First-principles data

1. clean (100) surface of TiN, reaction MoCl5 → MoCl4* + Cl* at a full inhibitor layer of phenylphosphonic acid (bound by PhPO3H2 → PC6H6O3* + ½ H2; 4.5 per nm²), less one molecule per cell,, 1.78 nm² cell, gas at 10 Pa: transition-state theory on optB88-vdW//r2SCAN+rVV10 (remark: not checked against measurements; each molecule is taken to wait as the bound ion; from a constrained structure, not a true saddle; the adsorbed precursor is ionized, so this holds only at about one per cell; the top may be a constrained point on the way into the layer; with estimated vibrations) Arrhenius Ea of the reaction from the adsorbed state at 400 °C 0.74 eV, log10(k/s⁻¹) from the adsorbed state at 400 °C 6.7, base-10 logarithm of the per-site forward rate in s⁻¹ at 400 °C, assuming no reverse reaction 4.1
2. amorphous TiO2 with 4.1 OH per nm², carrying the product of O-H* + Ru(acac)3 → O-Ru(acac)2* + Hacac, reaction Ru(acac)2* + H2 → RuH(acac)* + Hacac, 1.46 nm² cell, gas at 10 Pa: transition-state theory on rev-vdW-DF2//r2SCAN+rVV10 (remark: not checked against measurements; one patch of a glass that a learned potential made; the precursor's own reaction is doubtful; the saddle covers only part of the step) Arrhenius Ea of the reaction from the adsorbed state at 250 °C 1.52 eV, log10(k/s⁻¹) from the adsorbed state at 250 °C -2.3, log10 of the back-reaction rate constant in s⁻¹ at 250 °C 8.7, log10 of the reactive uptake coefficient at 250 °C -16.2
3. Co native oxide surface model: wurtzite CoO(0001), 5.7 OH/nm², all bridging, reaction Mo(C6H6)2 → Mo(C6H6)* + C6H6, 1.40 nm² cell, gas at 10 Pa: transition-state theory on rev-vdW-DF2//r2SCAN+rVV10 (remark: this method missed its lab check on sticking probabilities; a lower path may exist; this method nearly closes the oxide's gap) Arrhenius Ea of the reaction from the adsorbed state at 250 °C 0.82 eV, log10(k/s⁻¹) from the adsorbed state at 250 °C 5.0, log10 of the back-reaction rate constant in s⁻¹ at 250 °C 2.0
4. Ru(0001) (clean surface), reaction Ru(acac)2(CO)2 → Ru(acac)2(CO)* + CO* (Ru(acac)2(CO)2 = bis(acetylacetonato)dicarbonylruthenium) at a full inhibitor layer of bis(dimethylamino)dimethylsilane (bound by SiMe2(NMe2)2 → SiC6H17N2* + ½ H2; 1.9 per nm²), 1.57 nm² cell, gas at 10 Pa: transition-state theory on optB88-vdW//r2SCAN+rVV10 (remark: not checked against measurements; from a constrained structure, not a true saddle; the inhibitors move aside, over an unknown barrier; the top may be a constrained point on the way into the layer; the top may be too high; with estimated vibrations) Arrhenius Ea of the reaction from the adsorbed state at 250 °C 1.86 eV, log10(k/s⁻¹) from the adsorbed state at 250 °C -6.2, log10 of the back-reaction rate constant in s⁻¹ at 250 °C -0.7, log10 of the reactive uptake coefficient at 250 °C -16.7
5. amorphous HfO2 with 6.7 OH per nm², reaction O-H* + HfCp(OMe)3 → O-Hf(C5H5)(OMe)2* + MeOH (HfCp(OMe)3 = (cyclopentadienyl)trimethoxohafnium) at a full inhibitor layer of butanethiol (bound by BuSH + OH* → C4H9S* + H2O; 3.3 per nm²), less one molecule per cell,, 1.19 nm² cell, gas at 10 Pa: transition-state theory on r2SCAN+rVV10 (remark: not checked against measurements; one patch of a glass that a learned potential made; with estimated vibrations) Arrhenius Ea of the reaction from the adsorbed state at 250 °C 0.66 eV, log10(A / s⁻¹) for the reaction from the adsorbed state at 250 °C 13.1, log10(k/s⁻¹) from the adsorbed state at 250 °C 6.7, log10 of the back-reaction rate constant in s⁻¹ at 250 °C 13.0, Arrhenius activation energy for desorption of the gaseous product at 250 °C 0.49 eV, log10 of the prefactor of desorption of the gaseous product in s⁻¹ at 250 °C 17.0
6. Cu(111) (clean surface), reaction Ru(dmpd)2 → C14H21Ru* + H* (by C-H scission; Ru(dmpd)2 = bis(2,4-dimethylpentadienyl)ruthenium) at a full inhibitor layer of aniline (bound by aniline → C6H6N* + ½ H2; 5.4 per nm²), less one molecule per cell,, 1.48 nm² cell, gas at 10 Pa: transition-state theory on optB88-vdW//r2SCAN+rVV10 (remark: not checked against measurements; with estimated vibrations) Arrhenius Ea of the reaction from the adsorbed state at 250 °C 3.14 eV, log10(k/s⁻¹) from the adsorbed state at 250 °C -15.9, log10 of the reactive uptake coefficient at 250 °C -28.6
7. non-crystalline Si3N4 with 4.3 surface NH2 and 4.3 surface NH per square nanometer, reaction N-H* + Ru(EtCp)2 → N-Ru(EtCp)* + EtCpH (Ru(EtCp)2 = bis(ethylcyclopentadienyl)ruthenium) at a full inhibitor layer of (3-aminopropyl)triethoxysilane (bound by APTES → SiC9H22NO3* + H*; 1.7 per nm²), less one molecule per cell,, 1.16 nm² cell, gas at 10 Pa: transition-state theory on ωB97M-V//r2SCAN+rVV10 (remark: not checked against measurements; an unconfirmed saddle; its edge-sharing tetrahedra may be unusually reactive; one patch of a glass that a learned potential made; the slab has a lower form; with estimated vibrations) Arrhenius Ea of the reaction from the adsorbed state at 250 °C 2.94 eV, log10(k/s⁻¹) from the adsorbed state at 250 °C -15.4, log10 of the back-reaction rate constant in s⁻¹ at 250 °C 9.1, log10 of the reactive uptake coefficient at 250 °C -21.5
8. a-SiO2 slab with 4.1 surface OH per nm², reaction [C8H17O3P]H* + HfCl4 → [C8H17O3P]HfCl3* + HCl at a full inhibitor layer of octylphosphonic acid (bound by OctPO3H2 + OH* → PC8H18O3* + H2O; 4.1 per nm²), 1.45 nm² cell, gas at 10 Pa: transition-state theory on rev-vdW-DF2//r2SCAN+rVV10 (remark: not checked against measurements; a higher saddle may lie on the way; from a constrained structure, not a true saddle; one patch of a glass that a learned potential made; the slab has a lower form; the top may be a constrained point on the way into the layer; with estimated vibrations) Arrhenius Ea of the reaction from the adsorbed state at 250 °C 0.69 eV, log10(k/s⁻¹) from the adsorbed state at 250 °C 5.4, log10 of the reactive uptake coefficient at 250 °C -8.0